formula & symmetry & theory & remark & result \\
\hline
Li1 Mg7 Rb1 Se2 Te6 & P3m1, #156 & HSEsol & - & ion-clamped dielectric constant 3.62; min ω$_{opt}$(Γ) 34 cm-1; maximum zone-center phonon frequency with LO-TO splitting 371 cm-1 \\
As1 Ga1 Ge1 & Pmn2$_{1}$, #31 & r2SCAN+rVV10 & - & atomic volume 22.6 A^3/atom \\
double perovskite Sr2ErNbO6 & - & r2SCAN+rVV10 & 4f moments left out & magnetization M 0.00 μ_B/atom \\
Cu3 Ge4 S42 Sc7 W12 & P1, #1 & DFT (r2SCAN) & - & magnetization M 0.00 μ_B/atom \\